{"formula": "V2MnH6", "sg": "I4/mmm", "xc": "r²SCAN", "shear modulus [GPa]": 64, "Young's modulus E [GPa]": 161}
{"formula": "Ba2NiRuTe6", "sg": "P2_12_12", "xc": "r²SCAN", "mass density [g cm⁻³]": 6.30, "formation energy ΔEcp relative to the most competing phases [meV atom⁻¹]": 69, "cohesive energy [eV/atom]": 3.83, "D(EF) [per eV per atom]": 0.22}
{"formula": "Cs3PdPb4", "sg": "Pmmn", "xc": "r²SCAN", "theoretical band gap [eV]": 0.00}
{"formula": "PbYO", "sg": "R-3m", "case": "no spin", "xc": "r2SCAN+rVV10", "mass density [g cm⁻³]": 7.96, "cohesive energy [eV/atom]": 5.63, "D(EF) [per eV per atom]": 0.499}
{"formula": "Fe5S8", "sg": "P4332", "xc": "r2SCAN+rVV10", "ΔHf [eV/atom]": -0.43}
{"formula": "Ti2Mn2FeAl", "sg": "Cmcm", "case": "(131) face", "xc": "r²SCAN", "E_surf [J/m^2]": 2.09}
{"formula": "MoAgSbS", "sg": "P6_3mc", "case": "(10-16) face", "xc": "r2SCAN+rVV10", "remark": "may be polar", "E_surf [J/m^2]": 1.07}
{"formula": "Fe2TaSi", "sg": "Fm-3m", "case": "compare: mixture", "xc": "GGA-PBEsol", "volume V from the PBE functional revised for solids (PBEsol) [Å3/atom]": 12.10, "PBEsol formation enthalpy ΔHf at 0 K [eV/atom]": -0.486, "highest PBEsol on-site magnetic moment [μB]": 0.81}
{"formula": "Fe9Sn", "sg": "C2/m", "xc": "r²SCAN", "ΔHf [eV/atom]": 0.03}
{"formula": "Ca3ZrSe4", "sg": "P3m1", "xc": "r2SCAN+rVV10", "net spin moment [μB/atom]": 0.00}
{"formula": "Cr6Ga3CN2", "sg": "Cmcm", "xc": "PBEsol+DMFT at 600 K with a fixed double counting", "DMFT magnetic-ion character of the band-edge states (lesser of the two edge values, 0 if there is no gap or a broad band defines it) [%]": 0.00}
{"formula": "CrTiF8", "sg": "C2/c", "xc": "r2SCAN+U+rVV10", "mass density [g cm⁻³]": 3.43, "formation energy ΔEcp relative to the most competing phases [meV atom⁻¹]": 12}